DFT results

formula  symmetry  case  functional  result
Sc5GeSe5  C2/m  (100) face, 5.7 Å thick film  DFT-r2SCAN  average nearest-neighbour interatomic distance 2.659 Å; film thickness (nucleus to nucleus) 4.184 Å; minimum atomic pair distance r_min 2.583 Å
Sn5Se6  C2/m  (010) face, 12.3 Å thick film  DFT-PBEsol  average nearest-neighbour interatomic distance 2.733 Å; film thickness (nucleus to nucleus) 10.19 Å; minimum atomic pair distance r_min 2.564 Å
ZrS2IBr  P-1  sheet, 1 layer  HSE06+D3  average nearest-neighbour interatomic distance 2.465 Å; distance between the outermost atomic planes 3.947 Å; unit-cell parameter a 6.942 Å; unit cell dimension b 7.046 Å
PdNi  P3m1  (11-20) face, 6.6 Å thick film  DFT-PBEsol  average nearest-neighbour interatomic distance 2.423 Å; film thickness (nucleus to nucleus) 5.387 Å; minimum atomic pair distance r_min 2.303 Å
CaBiS2Br  C2/m  (110) face, 7.7 Å thick film  DFT-HSE06  average nearest-neighbour interatomic distance 2.628 Å; film thickness (nucleus to nucleus) 6.772 Å; minimum atomic pair distance r_min 2.482 Å
ordered Mg0.25Zn0.75S  Cm  (010) face, 7.7 Å thick film  DFT-HSE06  average nearest-neighbour interatomic distance 2.299 Å; film thickness (nucleus to nucleus) 6.228 Å; minimum atomic pair distance r_min 2.250 Å
NiBiO4  I4_1md  (110) face, 7.1 Å thick film  DFT-r2SCAN  average nearest-neighbour interatomic distance 1.907 Å; film thickness (nucleus to nucleus) 6.648 Å; minimum atomic pair distance r_min 1.821 Å
MnIr2Al3  P4/mmm  (101) face, 11.2 Å thick film  DFT-r2SCAN  average nearest-neighbour interatomic distance 2.542 Å; film thickness (nucleus to nucleus) 10.07 Å; minimum atomic pair distance r_min 2.460 Å
ZrCoNiZn  F-43m  (110) face, 4.2 Å thick film  DFT-r2SCAN  average nearest-neighbour interatomic distance 2.393 Å; film thickness (nucleus to nucleus) 2.360 Å; minimum atomic pair distance r_min 2.323 Å
Ti2PSe2  R-3m  sheet, thickness 1 layer  r2SCAN+D3(BJ)  average nearest-neighbour interatomic distance 2.503 Å; distance between the outermost atomic planes 5.946 Å; unit-cell parameter a 3.504 Å
NbNiSn  F-43m  (110) face, 6.3 Å thick film  DFT-r2SCAN  average nearest-neighbour interatomic distance 2.537 Å; film thickness (nucleus to nucleus) 4.625 Å; minimum atomic pair distance r_min 2.457 Å
CdHg4S2Se3  Imm2  (100) face, 8.5 Å thick film  DFT-r2SCAN  average nearest-neighbour interatomic distance 2.551 Å; film thickness (nucleus to nucleus) 7.200 Å; minimum atomic pair distance r_min 2.489 Å